DFT results

1. Pt3Zn3Al2 in Pm, Pb(Al) defect (12-fold site), substitution level 1/8: r2SCAN substitution energy 2.89 eV
2. Hf3Nb2C5 in C2/m, S(C) defect (site 3 of 3), substitution level 1/15: PBEsol (remark: doubtful: it relaxed to a cell whose proportions differ from the given one's by over 8%) substitution energy -0.33 eV
3. C (carbon) in R-3m, Ga(C) defect, biaxial ε∥ = +0.5% on (111), doping level 1/32: PBEsol substitution energy 7.70 eV
4. W2S3Se in Pmm2, Cr substituting for W (site 3 of 4), 1 in 8: r2SCAN (remark: doubtful: it includes the strain energy of another functional's geometry) substitution energy 1.05 eV
5. Se (elemental selenium) in P3121, Sb(Se) defect, biaxial ε∥ = -0.8% on (0001), doping level 1/27: AM05 (remark: doubtful: it includes the strain energy of another functional's geometry) substitution energy 0.01 eV
6. half-Heusler LiMgP in F-43m, Si substituting for P, 1 in 16: PET-OMat-S (machine-learned potential) substitution energy 2.72 eV
7. LaNi4Al in P-6m2, Sn substituting for Al, 1 in 6: PBEsol substitution energy 0.59 eV
8. YSc2InN4 in I-4m2, Zn(In) defect, biaxial ε∥ = -0.75% on (001), doping level 1/5: SevenNet-0 (machine-learned potential) substitution energy -0.16 eV
9. LuTaO4 (lutetium orthotantalate) in P2/c, Sc(Lu) defect, substitution level 1/4: PBEsol (remark: doubtful: it includes the strain energy of another functional's geometry) substitution energy 0.20 eV
10. InAl3O6 in R3, Pb(In) defect, substitution level 1/4: rSCAN (remark: doubtful: it includes the strain energy of another functional's geometry) substitution energy 3.36 eV
11. In2AlAs3 in P3m1, Ge substituting for As (site 5 of 6), 1 in 24: r²SCAN+rVV10 (remark: doubtful: it includes the strain energy of another functional's geometry) substitution energy 1.35 eV
12. rock-salt zirconium(III) nitride, C(N) defect, substitution level 1/16: PET-MAD-S 1.6 (machine-learned potential) substitution energy 1.38 eV
13. InGaAl4N6 in Cm, O(N) defect (site 1 of 6), substitution level 1/24: LDA (remark: doubtful: it includes the strain energy of another functional's geometry) substitution energy -0.73 eV
14. Ti2SiGe in Pmmm, Zn(Si) defect, substitution level 1/8: PBEsol (remark: doubtful) substitution energy 0.62 eV
15. SnSi4Ge5 in Cm, Sb(Si) defect (site 4 of 4), substitution level 1/12: PBEsol substitution energy 0.67 eV
16. zinc-blende ZnSe, In(Zn) defect, substitution level 1/16: MACE-MPA-0 (machine-learned potential) substitution energy 0.77 eV
17. SnMoSe4 in P-6m2, I(Se) defect (next to 3 Mo), substitution level 1/16: LDA substitution energy 0.50 eV
18. Ba3P in P-31m, La substituting for Ba, 1 in 18: BLYP (remark: doubtful: it includes the strain energy of another functional's geometry) substitution energy 0.09 eV
19. AgSbTe2 (silver antimony ditelluride) in R-3m, Mg(Ag) defect, substitution level 1/7: PBE substitution energy -1.14 eV
20. CuBiOTe in P4/nmm, P substituting for Te, 1 in 8: PBE+D3(BJ) (remark: doubtful: it includes the strain energy of another functional's geometry) substitution energy 0.39 eV
21. TlScS2 in P63/mmc, Sn(Sc) defect, biaxial ε∥ = +1% on (0001), doping level 1/8: MACE-MPA-0 (machine-learned potential) substitution energy 4.03 eV
22. SrCaTi2O6 in I-42m, Na(Ca) defect, substitution level 1/4: r²SCAN+D3(BJ) (remark: doubtful: it includes the strain energy of another functional's geometry) substitution energy 4.94 eV
23. Sb2O5 (antimonic oxide) in C2/c, Ti(Sb) defect, substitution level 1/8: PBE substitution energy -3.78 eV
24. GaAl3N4 in Pm, Cd(Al) defect (site 1 of 3), substitution level 1/12: r2SCAN substitution energy 6.14 eV